{"formula": "Ge", "case": "substitutional Al atom (Al_Ge), at the measured lattice, charge -1, Td symmetry", "xc": "r²SCAN", "Al–Ge separation averaged over 4 neighbours of the defect's aluminum atom (64-site supercell, single-k-point sampling) [Å]": 2.439, "total spin moment m_spin [Bohr magnetons]": 0}